r²SCAN gives Ni substituting for Cu at the (211) twin boundary in θ-CuAl2 (most stable site, one solute atom per 0.74 nm²) a nearest Al neighbour distance from the Ni solute of 2.40 Å, a nearest Cu neighbour distance from the Ni solute of 2.44 Å, a net Bader charge of the Ni solute of -3.18 e and a volume of the Voronoi polyhedron around the Ni solute of 11.4 Å³.